With r2SCAN, we obtain for an In atom (bonded to 6 O; 3.81 Å from the defect) at an O vacancy holding two H (charge +2; as one H on metal and a hydroxyl; the missing O was bonded to 2 In and 1 Ga; nearest metals Ga at 1.7 Å, In at 2.3 Å, In at 2.9 Å, In at 3.3 Å and Zn at 3.4 Å) in amorphous In-Ga-Zn oxide (In:Ga:Zn = 3:1:1) (remark: not checked against measurements; a learned potential made the glass; includes a lasting rearrangement of the glass; without the cell's charged background, about 0.2 eV higher per unit of positive charge; with the core hole its sign may differ) an In 1s BE shift (initial state only) vs. mean In BE of the defect-free film of -0.21 eV and an initial-state In 1s core-level binding energy shift relative to the same atom in the defect-free structure of 0.02 eV.

With r2SCAN, we obtain for an In atom (bonded to 5 O; 3.11 Å from the defect) at an O vacancy (charge +2; the missing O was bonded to 3 In and 1 Ga; nearest metals Ga at 2.0 Å, In at 2.3 Å, In at 2.7 Å, In at 2.8 Å and In at 3.1 Å) in amorphous In-Ga-O with In:Ga = 3:1 (remark: not checked against measurements; a learned potential made the glass; without the cell's charged background, about 0.2 eV higher per unit of positive charge; with the core hole its sign may differ) an In 1s BE shift (initial state only) vs. mean In BE of the defect-free film of 0.00 eV and an initial-state In 1s core-level binding energy shift relative to the same atom in the defect-free structure of -0.10 eV.

Calculations on an In atom (bonded to 5 O; to 6 O without the defect; 2.56 Å from the defect) at an O vacancy (charge +2; the missing O was bonded to 1 In, 1 Ga and 2 Zn; nearest metals Zn at 1.9 Å, Zn at 2.2 Å, Ga at 2.4 Å, In at 2.6 Å and Zn at 3.1 Å) in amorphous indium gallium zinc oxide with an atomic ratio of In:Ga:Zn = 5:1:6 with r2SCAN (remark: not checked against measurements; a learned potential made the glass; without the cell's charged background, about 0.2 eV higher per unit of positive charge; with the core hole its sign may differ) yield an In 1s BE shift (initial state only) vs. mean In BE of the defect-free film of 0.01 eV and an initial-state In 1s core-level binding energy shift relative to the same atom in the defect-free structure of 0.09 eV.

With r2SCAN, we obtain for an In atom (with a share of the trapped electrons; neighbours O at 2.16, 2.20, 2.21 and 2.39 Å; nearest metal Zn at 2.83 Å; 1.82 Å from the defect) at an O vacancy with one H 2.4 Å away (charge -1; as H on metal; the missing O was bonded to 2 In and 2 Zn; the metals nearest to the vacant site are In at 1.8 Å, Zn at 2.2 Å, In at 2.4 Å, Zn at 2.4 Å and Zn at 3.5 Å) in amorphous In-Zn-O with In:Zn = 1:2 (remark: not checked against measurements; a learned potential made the glass; it may ionize in a larger cell; metals trap two of the electrons, and in HSE06 such forms are almost never as stable as charge +1; without the cell's charged background, about 0.2 eV higher per unit of positive charge; with the core hole its sign may differ) an In 1s BE shift (initial state only) vs. mean In BE of the defect-free film of 0.18 eV and an initial-state In 1s core-level binding energy shift relative to the same atom in the defect-free structure of 0.25 eV.

Calculations on an In atom (bonded to 5 O; 3.05 Å from the defect) at interstitial H (charge -1; as a hydroxyl; nearest metals In at 2.6 Å, In at 2.8 Å, In at 2.8 Å, In at 2.8 Å and In at 2.8 Å) in amorphous In-Zn-O with In:Zn = 5:1 with r2SCAN (remark: not checked against measurements; a learned potential made the glass; it may ionize in a larger cell; metals trap two of the electrons, and in HSE06 such forms are almost never as stable as charge +1; includes a lasting rearrangement of the glass; without the cell's charged background, about 0.2 eV higher per unit of positive charge; with the core hole its sign may differ) yield an In 1s BE shift (initial state only) vs. mean In BE of the defect-free film of -0.25 eV and an initial-state In 1s core-level binding energy shift relative to the same atom in the defect-free structure of 0.08 eV.

With r2SCAN, we obtain for an In atom (bonded to 5 O; 3.13 Å from the defect) at interstitial H (charge -1; as a hydroxyl; nearest metals In at 2.6 Å, In at 2.6 Å, In at 2.7 Å, In at 2.8 Å and In at 3.1 Å) in amorphous In-Ga-Zn oxide (In:Ga:Zn = 10:1:1) (remark: not checked against measurements; a learned potential made the glass; it may ionize in a larger cell; metals trap two of the electrons, and in HSE06 such forms are almost never as stable as charge +1; without the cell's charged background, about 0.2 eV higher per unit of positive charge; with the core hole its sign may differ) an In 1s BE shift (initial state only) vs. mean In BE of the defect-free film of 0.35 eV and an initial-state In 1s core-level binding energy shift relative to the same atom in the defect-free structure of 0.37 eV.

Calculations on an In atom (bonded to 6 O; 2.56 Å from the defect) at interstitial H (charge -1; as a hydroxyl; nearest metals In at 2.6 Å, Ga at 2.6 Å, In at 2.6 Å, In at 2.6 Å and Ga at 2.9 Å) in amorphous indium gallium zinc oxide with an atomic ratio of In:Ga:Zn = 3:2:1 with r2SCAN (remark: not checked against measurements; a learned potential made the glass; it may ionize in a larger cell; metals trap two of the electrons, and in HSE06 such forms are almost never as stable as charge +1; without the cell's charged background, about 0.2 eV higher per unit of positive charge; with the core hole its sign may differ) yield an In 1s BE shift (initial state only) vs. mean In BE of the defect-free film of -0.25 eV and an initial-state In 1s core-level binding energy shift relative to the same atom in the defect-free structure of 0.15 eV.

Calculations on an In atom (bonded to 6 O; 3.49 Å from the defect) at an O vacancy holding one H (charge -1; as H on metal; the missing O was bonded to 4 In; nearest metals In at 2.1 Å, In at 2.2 Å, In at 2.3 Å, In at 2.4 Å and Ga at 2.7 Å) in amorphous In-Ga oxide (In:Ga = 2:1) with r2SCAN (remark: not checked against measurements; a learned potential made the glass; it may ionize in a larger cell; metals trap two of the electrons, and in HSE06 such forms are almost never as stable as charge +1; without the cell's charged background, about 0.2 eV higher per unit of positive charge; with the core hole its sign may differ) yield an In 1s BE shift (initial state only) vs. mean In BE of the defect-free film of -0.21 eV and an initial-state In 1s core-level binding energy shift relative to the same atom in the defect-free structure of 0.07 eV.